DFT results

At the AM05 level, orthorhombic Zr₃VN₄ (Pmm2, orthorhombic) (remark: doubtful: it includes the strain energy of another functional's geometry) shows a formation energy per atom of -1.7 eV/atom.

At the DFT-PBEsol level, monoclinic Cs₂KRbAu₂P₂ (Pm, monoclinic) shows a formation energy per atom of -0.5 eV/atom.

At the DFT (r2SCAN) level, cubic MgMo₂S₄ (Fd3̄m, cubic) shows a formation energy per atom of -0.7 eV/atom.

According to PET-MAD-S 1.6+D3(BJ) (machine-learned potential), KNa3TiS4 (P-43m) has a formation energy per atom of -1.5 eV/atom.

According to hybrid DFT (HSE06), LaNiGe (P4/nmm) has a formation energy per atom of -0.7 eV/atom.

At the SevenNet-0 (machine-learned potential) level, blue gold (AuIn₂) shows a formation energy per atom of -0.2 eV/atom. When it is measured, the formation enthalpy is -18 kcal/mol, or -0.26 eV/atom (298.15 K).

At the DFT-PBEsol level, monoclinic Cd₃Zn₃SeOTe₄ (Cm, monoclinic) shows a formation energy per atom of -0.4 eV/atom.

According to hybrid DFT (HSE06), orthorhombic BaCd₃O₄ (Cmmm, orthorhombic) has a formation energy per atom of -1.2 eV/atom.

According to rVV10, monoclinic Cd₄Br₅Cl₃ (Pm, monoclinic) has a formation energy per atom of -1.2 eV/atom.

At the PET-MAD-S 1.6 (machine-learned potential) level, monoclinic SrS₃ (Pc, monoclinic) shows a formation energy per atom of -1.2 eV/atom.

According to DFT (r2SCAN), NbWMo3 (Cmcm) has a formation energy per atom of -0.1 eV/atom.

At the r²SCAN+SOC level, monoclinic In₆SbAs₅ (Cm, monoclinic) (remark: doubtful: it includes the strain energy of another functional's geometry) shows a formation energy per atom of -0.2 eV/atom.

According to hybrid DFT (HSE06), rhombohedral CuNiSn₄ (R3̄m, rhombohedral) has a formation energy per atom of -0.1 eV/atom.

At the PET-MAD-S 1.6 (machine-learned potential) level, Zr3Ir2CuAl3 (P-62m) shows a formation energy per atom of -0.8 eV/atom.

According to rev-vdW-DF2, tetragonal RhCu₂Al (P4/mmm, tetragonal) (remark: doubtful: it includes the strain energy of another functional's geometry) has a formation energy per atom of -0.4 eV/atom.

According to hybrid DFT (HSE06), orthorhombic Mn₂RhB₂ (Cmmm, orthorhombic) has a formation energy per atom of -0.3 eV/atom.